Calculated properties

formula; space group; system; functional; remark; result
SnSb2Se2Te2; R3m; -; vdW-DF-cx; -; average volume per atom 29.2 Å^3/atom
ordered In0.5Ga0.5S; Pmn21; (100) surface plane, 7.5 Å thin film; rev-vdW-DF2; doubtful: it includes the strain energy of another functional's geometry; γ_surf 0.65 J m⁻²
Cd2ZnS3; P3m1; S-site As (next to 4 Cd), 1 out of 12; r2SCANh; doubtful; "calculated largest gap near EF 1.031 eV; total magnetization of the cell 1 Bohr magnetons; largest local magnetic moment (spin contribution) 0.311 Bohr magnetons"
ordered ZnS0.4Se0.4Te0.2; R3m; (11-20) surface plane, 7.9 Å thin film; PBEsol; -; CBM depth below vacuum 3.61 eV